Crystal	Symmetry	Method	W-d DOS at E_F [per eV per W atom]
Na3CaW4N8	R3m	DFT (r2SCAN)	0.93